First-principles data

formula & symmetry & system & functional & remark & result \\
\hline
AlHgInS$_{2}$Se$_{2}$ & C2, No. 5 & neutral vacant In site (VIn), 35-atom supercell & PBE & - & theoretical largest E$_{g}$ near the Fermi energy 0.669 eV; theoretical energy separation between the highest filled and lowest empty states 0.454 eV \\
KCaCO3F & P-6m2 & (11-20) surface, 12.9 Å film & HSE06@PBE & - & theoretical smallest direct gap 5.636 eV \\
MoSeTe & P$\bar{6}$m2, No. 187 & - & r2SCAN+rVV10 & - & theoretical largest E$_{g}$ near the Fermi energy 0.551 eV; theoretical energy separation between the highest filled and lowest empty states 0.551 eV \\
Al2PAs & R3m & neutral Al vacancy (next to 3 As and 1 P), 28-atom cell, from the pure elements & LDA & doubtful: it includes the strain energy of another functional's geometry & defect formation enthalpy ΔH$_{f}$ 4.5 eV \\
AgCu$_{3}$O$_{2}$ & R$\bar{3}$m, No. 166 & - & HSE06 & - & theoretical largest E$_{g}$ near the Fermi energy 1.915 eV; theoretical energy separation between the highest filled and lowest empty states 1.915 eV \\
ordered In₀.₆Al₀.₂Ga₀.₂N & Cm, #8 & - & r2SCAN & doubtful & harmonic mean of the directional hole effective masses 0.273 m_0 \\
InBP2 & R3m & Si substituting for P (3-fold site), under -1% of biaxial strain in the (0001) plane (on the ordered crystal's own axes), 1 in 14 & PBE+D3 & - & N(E) within ~0.4 eV of E$_{F}$ 0.122 states/eV per atom \\
CHfNZr & R3m, No. 160 & - & r2SCAN & - & N(E) within ~0.2 eV of E$_{F}$ 0.232 states/eV per atom; mean Fermi velocity ⟨v$_{F}$⟩ 8.777 10⁵ m/s \\
Cd$_{2}$S$_{2}$SeZn (010) & Imm2, No. 44 & film thickness 18.2 Å & HSE06@PBE & - & CBM depth below vacuum 4.1 eV \\
HfTiSi4 & Amm2 & (010) surface, 5.4 Å film & PBE & - & mean NN distance 2.517 Å; slab thickness d between the centres of the outermost atoms 3.879 Å; shortest interatomic distance d$_{min}$ 2.367 Å \\
LiAg & - & (001) film, about 9 Å thick, with Cd for the outermost Ag & PBE & doubtful & N(E) within ~0.2 eV of E$_{F}$ 0.504 states/eV per atom \\
CuMg & P4mm, No. 99 & neutral vacant Cu site (VCu) (14-fold site), 24-atom supercell & r2SCAN & - & N(E) within ~0.4 eV of E$_{F}$ 0.322 states/eV per atom \\